Calculated properties

formula & symmetry & system & functional & remark & result \\
\hline
Cu$_2$Pd$_7$ & No. 162 & neutral Cu monovacancy, Pd-rich environment, 27 atoms per supercell & HSE06 hybrid DFT & doubtful: it includes the strain energy of another functional's geometry & ΔE$_f$ 1.2 eV \\
C$_2$SSbZr$_4$ & No. 187 & neutral Zr monovacancy (site 2 of 2), 32-atom host supercell & r2SCAN meta-GGA & - & average nearest-neighbor outward relaxation at the defect site 0.136 angstrom; maximum host-atom displacement 0.137 angstrom \\
Al$_3$Ca$_3$Ge$_2$Pd & No. 157 & Ga dopant on a Ge site, 1 of 6 replaced & HSE06 hybrid DFT & - & D(E) averaged from about 0.4 eV below to about 0.4 eV above E$_F$ 0.335 states/eV per atom \\
AuCHf$_2$V & No. 123 & neutral Au-on-vanadium antisite, 30-atom host supercell & r2SCAN meta-GGA & - & D(E) averaged from about 0.4 eV below to about 0.4 eV above E$_F$ 0.432 states/eV per atom; spin polarization near the Fermi level 2.31 %; total spin magnetic moment of the cell 6.942 μ_B; maximum local spin moment 1.437 μ_B \\
CrLiSe$_2$(11-20) & No. 166 & film 14.6 angstroms in thickness & HSE06 hybrid DFT & - & computed E$_g$ 0.8 eV \\
BaSn2Te3 & C2/c & (100) surface, 14.0 Å film & r2SCAN meta-GGA & - & E$_{vac}$ − E$_{CBM}$ 4.4 eV \\
Cs3AuGe4 & Pmmn & (100) surface, 7.1 Å film & DFT (PBEsol) & - & surface formation energy 0.2 J/m2 \\
Lu$_3$MgRh$_3$Zn$_2$ & No. 38 & - & r2SCAN meta-GGA & - & volume 18 A^3/atom \\
CaCoRuSi$_2$ & No. 119 & Pt dopant on a Co site, 1 of 5 replaced & SevenNet-0 (machine-learned potential) & - & substitution energy -1.1 eV \\
CoCuIn2 & P6/mmm & Cd substituting for In (next to 6 Cu), 1 in 18 & r2SCAN meta-GGA & - & substitution energy 0.2 eV \\
In$_6$PSb$_5$ & No. 12 & - & r2SCAN meta-GGA & - & shortest interatomic distance d$_{min}$ 2.796 angstrom \\
CuPtSb & Cmce & (010) surface, 12.0 Å film & HSE06 hybrid DFT & - & D(E) averaged from about 0.2 eV below to about 0.2 eV above E$_F$ 0.424 states/eV per atom \\
NbPdGa & I4mm & (110) surface, 12.3 Å film & HSE06 hybrid DFT & - & computed E$_g$ 0.0 eV \\
rhodium triphosphide & No. 204 & neutral Ar in an interstitial position, 32-atom host supercell & r2SCAN meta-GGA & - & maximum host-atom displacement 0.019 angstrom \\
TiMoAuAl & Pmmm & Nb substituting for Ti, 1 in 8 & PET-OMat-S (machine-learned potential) & - & substitution energy 0.6 eV \\
InNTi$_3$ & No. 166 & Bi dopant on a Ti site, 1 of 21 replaced & DFT-LDA & doubtful: it includes the strain energy of another functional's geometry & substitution energy 4.4 eV \\
MgOSc$_2$ & No. 160 & - & r2SCAN meta-GGA & - & D(E) averaged from about 0.2 eV below to about 0.2 eV above E$_F$ 0.758 states/eV per atom; ⟨v$_F$⟩ 2.833 10⁵ m/s \\
MgZn3SeTe3 & Cm & (010) surface, 6.4 Å film & DFT-LDA & - & IP 5.8 eV \\
Ba$_4$Ca$_5$Sr$_4$(100) & No. 87 & film 7.4 angstroms in thickness & vdW-DF2 & - & D(E) averaged from about 0.2 eV below to about 0.2 eV above E$_F$ 1.460 states/eV per atom \\
AlMgO$_4$Sc & No. 74 & - & vdW-DF-cx & - & computed largest E$_g$ near the Fermi energy 3.630 eV; computed HOMO-LUMO gap 3.630 eV \\
LaN$_4$NbSr$_2$ & No. 31 & neutral Nb monovacancy, 32-atom host supercell & HSE06 hybrid DFT & - & computed largest E$_g$ near the Fermi energy 1.126 eV; computed HOMO-LUMO gap 1.126 eV; total spin magnetic moment of the cell 5 μ_B \\
AlBa$_2$ & No. 139 & - & r2SCAN meta-GGA & - & D(E) averaged from about 0.4 eV below to about 0.4 eV above E$_F$ 0.840 states/eV per atom \\
Al$_3$B$_{10}$Mg$_2$ & No. 191 & - & HSE06 hybrid DFT & - & formation energy per atom -0.1 eV per atom \\
ClIZr & No. 12 & atomically thin sheet, 2L & HISS & - & IP 4.7 eV \\
Co3B & Pnma & (100) surface, 7.6 Å film & r2SCAN meta-GGA & - & WF 4.5 eV \\
Ge6S3SeTe2 & P1 & Sb substituting for Te (site 1 of 2), 1 in 4 & HSE06 hybrid DFT & - & computed HOMO-LUMO gap 0.000 eV \\
AuBr$_2$K$_2$Rb & No. 44 & - & DD-r2SCANH & - & computed E$_g$ 5.2 eV \\
TaCo2Al & Fm-3m & - & PBEsol+DMFT & - & largest persistent d-electron local moment in the paramagnet 0.491 μ_B; max. instantaneous d moment 1.457 μ_B \\
MgPd$_4$Sn$_2$(0001) & No. 166 & film 21.7 angstroms in thickness & HISS & doubtful: it includes the strain energy of another functional's geometry & surface formation energy 0.6 J/m2 \\
CuIn$_5$ & No. 140 & - & PET-OMat-S (machine-learned potential) & - & polycrystalline shear modulus in the Voigt-Reuss-Hill approximation 8.82 GPa; Hill-averaged Young's modulus 24.59 GPa; c$_{11}$ 53.17 GPa; c$_{12}$ 24.46 GPa; c$_{13}$ 34.92 GPa; c$_{33}$ 51.72 GPa \\
Ta2PtAl3 & R-3m & neutral Pt-on-Ta antisite, 24-atom cell & r2SCAN meta-GGA & - & D(E) averaged from about 0.4 eV below to about 0.4 eV above E$_F$ 0.407 states/eV per atom \\
PdPtTi$_2$ & No. 65 & neutral Pt-on-Ti antisite, 32-atom simulation cell, with respect to the elemental phases & DFT (PBEsol) & - & ΔE$_f$ -0.2 eV \\